DFT results

(110) tetragonal Ni2Au3Al3 surface (P4mm), slab thickness = 6.9 Å by r²SCAN => γ_surf 1.0 J/m^2
orthorhombic TiSi (titanium monosilicide) (Cmmm), (010) facet, slab thickness = 12.7 Å by vdW-DF-cx (remark: doubtful: it includes the strain energy of another functional's geometry) => γ_surf 1.5 J/m^2
(11-20) rhombohedral GaAlO3 surface (R3c), slab thickness = 9.8 Å by PBE (remark: doubtful: it includes the strain energy of another functional's geometry) => γ_surf 1.8 J/m^2
(11-20) rhombohedral TiTaCN surface (R3m), slab thickness = 4.6 Å by r²SCAN => γ_surf 3.3 J/m^2
(001) rocksalt hafnium mononitride surface, slab thickness = 18.0 Å by MACE-MPA-0 (machine-learned potential) => γ_surf 1.4 J/m^2
(10-10) trigonal AuCuSb2 surface (P-3m1), slab thickness = 11.1 Å by PET-OMat-S (machine-learned potential) => γ_surf 0.3 J/m^2
B20 MnSi (P213), (001) surface, 6.7 Å film by AM05 (remark: doubtful: it includes the strain energy of another functional's geometry) => γ_surf 2.7 J/m^2
α-HGaO2 (Pnma), (010) surface, 7.4 Å film by PBEsol => γ_surf 1.4 J/m^2
(10-10) hexagonal FeBC surface (P6_3mc), slab thickness = 7.1 Å by LDA (remark: doubtful: it includes the strain energy of another functional's geometry) => γ_surf 2.5 J/m^2
(001) beta-tin elemental silicon surface, slab thickness = 22.4 Å by r²SCAN (remark: doubtful: it includes the strain energy of another functional's geometry) => γ_surf 1.0 J/m^2 [lab value: Si (Fd-3m): surface energy = 1.24 J/m² (single crystal, solid-vapour)]
CoNiGeSi (P21), (100) surface, 4.6 Å film by PBE => γ_surf 0.9 J/m^2
(11-20) hexagonal ordered Sn0.5Si0.5C surface (P6_3mc), slab thickness = 8.4 Å by PBE => γ_surf 1.7 J/m^2
ThPt2Si2 (P4/nmm), (100) surface, 4.3 Å film by PBEsol => γ_surf 1.6 J/m^2
(001) monoclinic PtPdTe4 surface (P2_1/c), slab thickness = 6.6 Å by PBE (remark: doubtful: it includes the strain energy of another functional's geometry) => γ_surf 0.1 J/m^2
(11-20) NiAs-type nickel bismuthide surface (P6_3/mmc), slab thickness = 8.2 Å by PBE => γ_surf 0.9 J/m^2
(010) monoclinic TiGeSi surface (C2/c), slab thickness = 8.3 Å by RPBE (remark: doubtful: it includes the strain energy of another functional's geometry) => γ_surf 1.2 J/m^2
(11-20) rhombohedral ordered CdSe0.25Te0.75 surface (R3m), slab thickness = 6.9 Å by PBE => γ_surf 0.2 J/m^2
(10-11) hexagonal TiCo6Ge6 surface (P6/mmm), slab thickness = 3.8 Å by PBE => γ_surf 1.4 J/m^2
AuAg (P-6m2), (11-20) surface, 8.7 Å film by MACE-MPA-0 (machine-learned potential) => γ_surf 0.8 J/m^2
tetragonal Bi2O2S (bismuth oxysulphide) (I4/mmm), (100) facet, slab thickness = 5.7 Å by SCAN (remark: doubtful: it includes the strain energy of another functional's geometry) => γ_surf 0.9 J/m^2
(110) CsCl-type caesium bromide surface (Pm-3m), slab thickness = 12.0 Å by SevenNet-0 (machine-learned potential) => γ_surf 0.1 J/m^2
(11-20) trigonal NbAlMo surface (P3m1), slab thickness = 9.0 Å by revPBE (remark: doubtful: it includes the strain energy of another functional's geometry) => γ_surf 2.1 J/m^2
NbMoCr2N2 (P4mm), (110) surface, 6.4 Å film by PET-OMat-S (machine-learned potential) => γ_surf 1.7 J/m^2
(11-20) hexagonal CoAg surface (P-6m2), slab thickness = 4.0 Å by PBEsol => γ_surf 1.5 J/m^2